crystal & symmetry & system & functional & remark & result & measured \\
\hline
Sc2Fe3Co & R-3m & (10-17) surface & r2SCAN & - & workfunction 3.40 eV & - \\
Al$_{26}$LuB$_{54}$ & R$\bar{3}$m & - & PBEsol & - & density ρ 3.50 g/cm³; E$_{compound}$ − E$_{competing}$ phases 16 meV/atom; DOS at the Fermi level 0.13 per eV per atom & - \\
In7GaAl8As16 & P-4 & - & HSE06 & - & calculated energy gap 1.59 eV & - \\
Ga$_9$Ag$_2$Ca$_3$ & Immm & - & OFR2 & - & E$_{form}$ -0.42 eV/atom & - \\
Zr$_2$ThTe & P4$_2$/n & - & r2SCAN & - & net magnetic moment μ 0.00 μB per atom & - \\
WNb$_{15}$Ni$_8$O$_{48}$ & P1 & - & r2SCAN+U & - & atomic volume 11.2 Å³ per atom & - \\
Hf$_{27}$Te$_8$Se$_{10}$ & I4mm & NM calculation & r2SCAN+rVV10 & - & atomic volume 22.5 Å³ per atom & - \\
TiLu$_3$O$_6$ & R$\bar{3}$ & - & r2SCAN+U & - & density ρ 8.47 g/cm³; E$_{compound}$ − E$_{competing}$ phases -13 meV/atom & - \\
WScBaKO$_6$ & P3m1 & - & r2SCAN & - & density ρ 5.97 g/cm³; cohesive energy 6.14 eV/atom & - \\
Na4LiCu5O6F2 & P21/m & - & r2SCAN & - & E$_{form}$ -1.47 eV/atom & - \\
BaCaMgMoO6 & R3 & - & r2SCAN & - & density ρ 5.21 g/cm³; cohesive energy 5.69 eV/atom & - \\
Pd3Cu3Zn2Al4 & P-3m1 & (11-20) surface, slab: large & the study of adsorption in BEEF-vdW (on RPBE's structures) & - & standard deviation of the hydrogen adsorption energy over the BEEF-vdW ensemble 0.07 eV; Bayesian error estimate for the CO adsorption energy (BEEF-vdW) 0.11 eV; BEEF-vdW ensemble uncertainty in the adsorption energy difference between H and CO 0.11 eV & - \\
W$_3$TeS$_5$ & R3m & - & r2SCAN & - & atomic volume 20.2 Å³ per atom & - \\
SrRhGe3 & I4mm & (103) surface & r2SCAN & - & surface formation energy 1.01 J/m2 & - \\
Mo$_3$Ti$_2$HfC$_6$ & P6$_3$/mcm & - & r2SCAN & - & net magnetic moment μ 0.00 μB per atom & - \\
GaKTe$_2$ (100) surface & I4/mcm & - & r2SCAN & - & surface formation energy 0.21 J/m2 & - \\
Cd$_4$Ni (110) surface & Im$\bar{3}$m & - & r2SCAN & on (110), O nearest to Cd, H to Ni & r²SCAN barrier height E$_b$ for dissociative chemisorption of gaseous H$_2$O 0.54 eV; H$_2$O dissociation barrier relative to the adsorbed molecule at the r2SCAN level 0.80 eV; transition-state energy E$_{TS}$ for dissociative adsorption of H$_2$O (r²SCAN) 0.54 eV & - \\
V$_5$CuBiAg$_5$Cs$_{12}$Te$_{20}$Se$_4$ (001) surface & F222 & - & r2SCAN+rVV10 & may be polar & surface formation energy 0.22 J/m2 & - \\
Zn$_3$Hg$_3$Se$_4$S$_2$ & I$\bar{4}$2d & - & r2SCAN+rVV10 & - & atomic volume 24.3 Å³ per atom & - \\
Sc$_6$Ge$_7$Br & Cmcm & - & r2SCAN+rVV10 & - & E$_{form}$ -0.90 eV/atom & - \\
IrHoSi & Pnma & neutral vacant holmium site & r2SCAN & 4f moments left out & net magnetic moment of the vacancy supercell relative to the pristine supercell 0.00 Bohr magnetons & - \\
sphalerite (ZnS) & - & - & r2SCAN & - & modulus of elasticity in shear 36 GPa; Young's modulus of elasticity 93 GPa & shear modulus = 31.2 GPa (β), Young's modulus = 75 GPa (zincblende) \\
V5S8 & C2/m & (110) surface & PBEsol & - & workfunction 5.07 eV & - \\
Co2Sn3Te3 & R-3 & - & r2SCAN+rVV10 & - & density ρ 7.57 g/cm³; E$_{compound}$ − E$_{competing}$ phases -27 meV/atom; cohesive energy 3.73 eV/atom & CoSn1.5Te1.5 (alloy, trigonal, R-3): density = 7.5 g/cm³ (calculated from X-ray cell) \\